DFT results

Q: What does DFT (PBEsol) give for Ba2In7Sn (P-4m2) (-0.5% uniaxial strain along [110])?
A: The energy difference ΔE with respect to the unstrained lattice is 0.119 meV/atom and the uniaxial normal stress (compression negative) is -0.247 GPa.

Task: estimate the SevenNet-l3i5 (machine-learned potential) result for α-PbO2-type O2Sn (Pbcn) (uniaxial [001] strain of +2.4%).
Answer: energy difference ΔE with respect to the unstrained lattice 4.468 meV/atom and uniaxial normal stress (compression negative) 4.847 GPa

Task: estimate the PET-OMAD-S (machine-learned potential) result for Au12CuZn3 (Im-3m) (-2.4% (001) biaxial strain).
Answer: energy difference ΔE with respect to the unstrained lattice 7.098 meV/atom and mean in-plane stress σ∥ (positive = tensile) -2.854 GPa

Q: What does DFT (PBEsol) give for β-Li3O4Ta (uniaxial [001] strain of +1%)?
A: The energy difference ΔE with respect to the unstrained lattice is 0.379 meV/atom and the uniaxial normal stress (compression negative) is 1.536 GPa.

Q: What does r2SCAN+D3(BJ) give for C6H11NO2 (P-1) (uniaxial [010] strain of +0.5%)?
A: The energy difference ΔE with respect to the unstrained lattice is 0.033 meV/atom.

Q: What does DFT (r2SCAN) give for Al4CO4 (Cmc21) (+1.5% uniaxial strain along [001], other dimensions held)?
A: The energy difference ΔE with respect to the unstrained lattice is 1.727 meV/atom and the uniaxial normal stress (compression negative) is 3.289 GPa.

Task: estimate the PET-OMat-S (machine-learned potential) result for Al2B2NP3 (P3m1) (uniaxial strain ∥ [11-20]: +1%, transverse dimensions constant).
Answer: energy difference ΔE with respect to the unstrained lattice 0.892 meV/atom and uniaxial normal stress (compression negative) 2.137 GPa

Task: estimate the DFT (PBEsol) result for Cd4S2SeTe (P3m1) (uniaxial [0001] strain of -1%).
Answer: energy difference ΔE with respect to the unstrained lattice 0.552 meV/atom and uniaxial normal stress (compression negative) -0.568 GPa

Task: estimate the PET-OMAD-S (machine-learned potential) result for BiCo2MgO6 (R3) (-1% (0001) biaxial strain).
Answer: energy difference ΔE with respect to the unstrained lattice 2.216 meV/atom and mean in-plane stress σ∥ (positive = tensile) -3.632 GPa

Task: estimate the SevenNet-0 (machine-learned potential) result for CaKNb2O6 (Cmmm) (under +4.5% shear between [010] and [001]).
Answer: energy difference ΔE with respect to the unstrained lattice 4.924 meV/atom and shear stress τ 2.694 GPa

Task: estimate the r2SCAN+D3(BJ) result for Ag2Cl6LiP (R3) (-1% (0001) biaxial strain).
Answer: energy difference ΔE with respect to the unstrained lattice 0.413 meV/atom and mean in-plane stress σ∥ (positive = tensile) -0.170 GPa

Q: What does SevenNet-l3i5+D3(BJ) (machine-learned potential) give for orthorhombic GeN2Zn (uniaxial [100] strain of +2.25%)?
A: The energy difference ΔE with respect to the unstrained lattice is 4.212 meV/atom and the uniaxial normal stress (compression negative) is 5.267 GPa.